According to r2SCAN+rVV10, a surface O atom (bonded to H and Si, and to Mo of the adsorbate; donating an H bond to O; 0.2 Å below the adsorbate-free surface's top heavy atom) beside the adsorbed product of the step O-MoCl4* + iPrOH → O-MoCl3(OiPr)* + HCl (earlier: MoCl5 binds at O-H and loses Cl as HCl) on α-cristobalite SiO$_2$(101) surface with 4.9 single silanol groups per nm² (adsorption density 0.61 nm⁻²) (remark: the product may have lower forms) has an O–H bond length of 0.98 angstrom, an O–Si bond length of 1.67 angstrom, an O–Mo bond length to the adsorbate of 2.34 angstrom and a H···A contact length of the donated hydrogen bond (A = O) of 1.94 angstrom.